Calculated properties

1. KSr3Br7 (Cmcm, no. 63): r2SCAN+rVV10 nearest-neighbour bond length d(Sr–Br) 3.00 angstrom, nearest-neighbour bond length d(K–Br) 3.08 angstrom